First-principles data

Q: What does HSE06@PBE give for La3 Lu1 O6 (space group P3m1, trigonal)?
A: The calculated VBM–CBM gap is 5.84 eV.

Task: estimate the DFT-LDA result for ordered Sc0.6In0.4N (space group R-3m, rhombohedral).
Answer: bulk modulus K 214 GPa